First-principles data

α-cristobalite SiO2(101) with 4.9 OCH3 per nm², reaction aniline → NHPh* + H* (by N-H scission, opening one of the surface's Si-O bonds), 1.63 nm² cell, gas at 10 Pa by transition-state theory on rev-vdW-DF2//r²SCAN+rVV10 (remark: this method missed its lab check on sticking probabilities; with estimated vibrations) => log10 of the rate constant of the reaction from the adsorbed state in s⁻¹ (250 °C) -9.4